Computed values

Calculations on the 180° domain wall on the (213̄0) plane in wurtzite BN (an IDB* with a kink every 2½ cells, whose step moves those kinks) with r²SCAN+rVV10 yield a mean bond length of B (inside a domain) of 1.563 Å, a mean bond length of B (at the wall) of 1.557 Å and a mean bond length of B (at the moving wall's transition state) of 1.552 Å.